[a mean-field microkinetic model on optB88-vdW//rev-vdW-DF2 (worse than guessing on published processes)] thermal ALD of CoSi2 on Co/Si-terminated CoSi2(110) using CoH(PF3)4, SiCl4 and H2 in sequence, doses: 10 Pa for 2 s then 100 Pa for 10 s then 100 Pa for 10 s, with 5 s purges (remark: this model missed its lab check; growth from the precursor alone may be false; some by-products' volatility is assumed; no growth of CoSi2; that may be false, as this functional puts deposition too far uphill; not yet steady): net Co growth per cycle (300 °C) = 0.013 atoms/nm², net Si growth per cycle (300 °C) = 0.026 atoms/nm²
[a mean-field microkinetic model on rev-vdW-DF2 (worse than guessing on published processes)] thermal ALD of Co on Co(0001) from CoH(PF3)4, then O2, doses: 10 Pa for 2 s then 100 Pa for 10 s, with 5 s purges (remark: this model missed its lab check; may miss an oxide, with no Hubbard U; no growth of Co, with solid Co3O4 favoured; that may be false, as this functional puts deposition too far uphill; the precursor alone deposits more if its residues can form a compound): net Co growth per cycle (300 °C) = 0.00 atoms/nm², net Co growth per cycle (400 °C) = 0.00 atoms/nm²